DFT results

Co1 Sc2 (#140) by DFT (PBEsol) -> wavenumber of the lowest-lying optical phonon at the Brillouin zone centre (negative if imaginary) 98.32 1/cm
Cd2GeSiAs4 (I-4) by PET-OMAD-S (machine-learned potential) -> wavenumber of the lowest-lying optical phonon at the Brillouin zone centre (negative if imaginary) 42.00 1/cm
Mg1 O4 Si1 Zn1 (#74) by DFT (PBEsol) -> wavenumber of the lowest-lying optical phonon at the Brillouin zone centre (negative if imaginary) 158.6 1/cm, orientationally averaged electronic relative permittivity ε_r,∞ 3.565, average κ_L at 300 K 14.61 W/(m·K), directionally averaged lattice thermal conductivity at 300 K without isotope scattering 14.96 W/(m·K), isotropically averaged refractive index n(λ → ∞) 1.888
F (#176) by rVV10 -> wavenumber of the lowest-lying optical phonon at the Brillouin zone centre (negative if imaginary) -54.68 1/cm
β-GaS (#194), sheared by +3.6% between the [1-100] and [0001] axes by DFT (LDA) -> wavenumber of the lowest-lying optical phonon at the Brillouin zone centre (negative if imaginary) 19.52 1/cm
Hf4 Pt1 Zn1 (#65) by PET-OMAD-S (machine-learned potential) -> wavenumber of the lowest-lying optical phonon at the Brillouin zone centre (negative if imaginary) 54.41 1/cm
ordered In0.2Ga0.8N (#44) by DFT (PBEsol) -> wavenumber of the lowest-lying optical phonon at the Brillouin zone centre (negative if imaginary) 98.32 1/cm
Ca2 S1 Se2 Sr1 (#71) by PET-MAD-S 1.6 (machine-learned potential) -> wavenumber of the lowest-lying optical phonon at the Brillouin zone centre (negative if imaginary) 107.6 1/cm